* clean (110) surface of molybdenum, F atom (bonded to 3 Mo of the surface; one of 2 alike) of reacted F2 (split into 2 × F (on Mo)), surface concentration Γ = 0.89 nm⁻²: r²SCAN+rVV10 (remark: other products may be lower) shortest bond length F-Mo (to the surface) 2.12 Å, longest bond length F-Mo (to the surface) 2.30 Å, height above the adsorbate-free surface's top heavy atom 1.5 Å